Crystal & Case & Functional & Remark & Result \\
\hline
bare Ru(0001) & reaction AlMe2(OiPr) → AlMe(OiPr)* + Me* (AlMe2(OiPr) = isopropoxodimethylaluminium) at a full inhibitor layer of (dimethylamino)trimethylsilane (bound by SiMe3(NMe2) → SiC5H14N* + ½ H2; 1.9 per nm²), less one molecule per cell,, 1.57 nm² cell, gas at 10 Pa & transition-state theory on optB88-vdW//r2SCAN+rVV10 & not checked against measurements; an unconfirmed saddle; with estimated vibrations & log10 of the back-reaction rate constant in s⁻¹ at 250 °C 9.9; log10 of the reaction probability per surface collision at 250 °C 0.0 \\
a-Al2O3 with a surface OH coverage of 7.2 per nm² & reaction O-H* + GaMe3 → O-GaMe2* + CH4 (GaMe3 = trimethylgallium), 1.11 nm² cell, gas at 10 Pa & transition-state theory on ωB97M-V//r2SCAN+rVV10 & r2SCAN+rVV10 missed its lab check on sticking probabilities; one patch of a glass that a learned potential made; the slab has a lower form & log10 of the back-reaction rate constant in s⁻¹ at 250 °C -5.1; log10 of the reaction probability per surface collision at 250 °C 0.0 \\
bare W(110) & reaction MoCl5 → MoCl4* + Cl* at a full inhibitor layer of 1,3-dimethylimidazol-2-ylidene (bound by IMe → C5H7N2* + ½ H2; 3.4 per nm²), less one molecule per cell,, 1.48 nm² cell, gas at 10 Pa & transition-state theory on r2SCAN+rVV10 & not checked against measurements; an unconfirmed saddle; with estimated vibrations & log10 of the back-reaction rate constant in s⁻¹ at 400 °C 11.4; log10 of the reaction probability per surface collision at 400 °C 0.0 \\
clean copper (111) surface & reaction RuO4 → RuO4* (between the inhibitors) at a full inhibitor layer of benzotriazole (bound by benzotriazole → C6H4N3* + ½ H2; 4.7 per nm²), less one molecule per cell,, 1.48 nm² cell, gas at 10 Pa & transition-state theory on rev-vdW-DF2//r2SCAN+rVV10 & not checked against measurements; from a constrained structure, not a true saddle; the inhibitors move aside, over an unknown barrier; the top may be a constrained point on the way into the layer; with estimated vibrations & log10 of the back-reaction rate constant in s⁻¹ at 250 °C -4.4; log10 of the reaction probability per surface collision at 250 °C -2.5 \\
clean molybdenum (110) surface & reaction Mo(MeCp)(CO)2(NO) → O* + C8H7MoNO2* (Mo(MeCp)(CO)2(NO) = dicarbonyl(methylcyclopentadienyl)(nitrosyl)molybdenum) at a full inhibitor layer of acetic acid (bound by AcOH → C2H3O* + O* + ½ H2; 3.9 per nm²), 1.54 nm² cell, gas at 10 Pa & transition-state theory on r2SCAN+rVV10 & not checked against measurements; from a constrained structure, not a true saddle; with estimated vibrations & log10 of the back-reaction rate constant in s⁻¹ at 250 °C -11.9; log10 of the reaction probability per surface collision at 250 °C 0.0 \\
bare C54-TiSi2(001) & reaction Ru(tmm)(CO)3 → Ru(tmm)(CO)2* + CO* (Ru(tmm)(CO)3 = tricarbonyl(trimethylenemethane)ruthenium) at a full inhibitor layer of acetylacetone (enol) (bound by Hacac → C5H7O2* + H*; 2.6 per nm²), less one molecule per cell,, 1.57 nm² cell, gas at 10 Pa & transition-state theory on optB88-vdW//r2SCAN+rVV10 & not checked against measurements; from a constrained structure, not a true saddle; other bonds change too; the inhibitors move aside, over an unknown barrier; the slab has a lower form; with estimated vibrations & log10 of the back-reaction rate constant in s⁻¹ at 250 °C 6.1 \\
amorphous TiO2 with 4.1 OH per nm² & reaction MoCl5 → MoCl4* + Cl* (with one of the surface's O pulled off it and onto the Mo), 1.46 nm² cell, gas at 10 Pa & transition-state theory on r2SCAN+rVV10 & this method missed its lab check on sticking probabilities; a higher saddle may lie on the way; one patch of a glass that a learned potential made; other bonds change too & log10 of the back-reaction rate constant in s⁻¹ at 250 °C 6.0 \\
amorphous Si2N2O with 1.7 NH2, 3.4 OH and 3.4 NH per nm² & reaction N-H* + BCl3 → N-BCl2* + HCl, 1.18 nm² cell, gas at 10 Pa & transition-state theory on optB88-vdW//r2SCAN+rVV10 & r2SCAN+rVV10 missed its lab check on sticking probabilities; its edge-sharing tetrahedra may be unusually reactive; one patch of a glass that a learned potential made; the adsorbed by-product has given its proton to another atom; the slab has a lower form; with estimated vibrations & log10 of the back-reaction rate constant in s⁻¹ at 250 °C 9.5 \\
clean cobalt (0001) surface & reaction MoCl5 → MoCl4* + Cl* at a full inhibitor layer of 3-hexyne (bound by hexyne → C6H9* + ½ H2; 3.4 per nm²), 1.47 nm² cell, gas at 10 Pa & transition-state theory on optB88-vdW//r2SCAN+rVV10 & not checked against measurements; a product has no bond to the surface, and might desorb; each molecule is taken to wait as the bound ion; from a constrained structure, not a true saddle; with estimated vibrations & log10 of the back-reaction rate constant in s⁻¹ at 400 °C 9.3 \\
clean TiN(100) & reaction [C2H3O2]* + MoOCl4 → Cl* + [C2H3O2]MoOCl3* at a full inhibitor layer of acetic acid (bound by AcOH → C2H3O2* + ½ H2; 5.6 per nm²), 1.78 nm² cell, gas at 10 Pa & transition-state theory on optB88-vdW//r2SCAN+rVV10 & not checked against measurements; an unconfirmed saddle; each molecule is taken to wait as the bound ion; with estimated vibrations & log10 of the back-reaction rate constant in s⁻¹ at 400 °C 0.3 \\
amorphous WO3 with 4.1 OH per nm² (a model of tungsten's native oxide) & reaction [C4H12NSi]H* + Hf(NMe2)4 → [C4H12NSi]Hf(NMe2)3* + HNMe2 (Hf(NMe2)4 = tetrakis(dimethylamido)hafnium) at a full inhibitor layer of bis(dimethylamino)dimethylsilane (bound by SiMe2(NMe2)2 + 2 H* → SiC4H13N* + C2H7N; 2.0 per nm²), 1.46 nm² cell, gas at 10 Pa & transition-state theory on rev-vdW-DF2//r2SCAN+rVV10 & not checked against measurements; a structure isn't fully relaxed; from a constrained structure, not a true saddle; one patch of a glass that a learned potential made; other bonds change too; the reference layer relaxed to a lower form; with estimated vibrations & log10 of the back-reaction rate constant in s⁻¹ at 250 °C -4.1; log10 of the reaction probability per surface collision at 250 °C -19.1 \\
Cu2O(100) with a bridging OH density of 5.6 nm⁻², as a model of the native oxide on Cu & reaction [C2H5O]* + MoCl5 → Cl* + [C2H5O]MoCl4 at a full inhibitor layer of ethanol (bound by EtOH + OH* → C2H5O* + H2O; 5.6 per nm²), 1.43 nm² cell, gas at 10 Pa & transition-state theory on optB88-vdW//r2SCAN+rVV10 & not checked against measurements; from a constrained structure, not a true saddle; other bonds change too; with estimated vibrations & log10 of the back-reaction rate constant in s⁻¹ at 400 °C 4.1 \\
non-crystalline Si3N4 with 4.3 surface NH2 and 4.3 surface NH per square nanometer & reaction N-H* + Mo(NtBu)2(NMe2)2 → N-Mo(NtBu)2(NMe2)* + HNMe2 (Mo(NtBu)2(NMe2)2 = bis(tert-butylimido)bis(dimethylamido)molybdenum) at a full inhibitor layer of acetic acid (bound by AcOH + NH2* → C2H3O2* + NH3; 4.3 per nm²), 1.16 nm² cell, gas at 10 Pa & transition-state theory on r2SCAN+rVV10 & not checked against measurements; an unconfirmed saddle; its edge-sharing tetrahedra may be unusually reactive; one patch of a glass that a learned potential made; the slab has a lower form; with estimated vibrations & log10 of the back-reaction rate constant in s⁻¹ at 250 °C 11.6; log10 of the reaction probability per surface collision at 250 °C -21.2 \\
a-HfO2 with a surface OH coverage of 6.7 per nm² & reaction O-H* + Hf(NMe2)4 → O-Hf(NMe2)3* + HNMe2 (Hf(NMe2)4 = tetrakis(dimethylamido)hafnium) at a full inhibitor layer of (diethylamino)trimethylsilane (bound by SiMe3(NEt2) + H* → SiC3H9* + C4H11N; 2.5 per nm²), 1.19 nm² cell, gas at 10 Pa & transition-state theory on ωB97M-V//r2SCAN+rVV10 & not checked against measurements; a surface atom is drawn up, over an unknown barrier; one patch of a glass that a learned potential made; the top may be a constrained point on the way into the layer; with estimated vibrations & log10 of the back-reaction rate constant in s⁻¹ at 250 °C 3.8 \\
hydroxylated (-111) surface of monoclinic ZrO2, with 4.5 bridging OH groups per nm² & reaction O-H* + HfCp2Me2 → O-Hf(C5H5)2Me* + CH4 (HfCp2Me2 = bis(cyclopentadienyl)dimethylhafnium), 1.33 nm² cell, gas at 10 Pa & transition-state theory on HSE06-D3(BJ)//r2SCAN+rVV10 & r2SCAN+rVV10 missed its lab check on sticking probabilities & log10 of the back-reaction rate constant in s⁻¹ at 250 °C -7.7; log10 of the reaction probability per surface collision at 250 °C 0.0 \\
amorphous MoO3 with 4.1 OH per nm² (a model of molybdenum's native oxide), carrying the product of O-H* + MoO2Cl2 → O-MoO2Cl* + HCl & reaction MoO2Cl* + H2 → MoHO2* + HCl, 1.46 nm² cell, gas at 10 Pa & transition-state theory on ωB97M-V//r2SCAN+rVV10 & not checked against measurements; an approximate top, which may be no true saddle; one patch of a glass that a learned potential made; the precursor's own reaction is doubtful; with estimated vibrations & log10 of the back-reaction rate constant in s⁻¹ at 250 °C 7.5 \\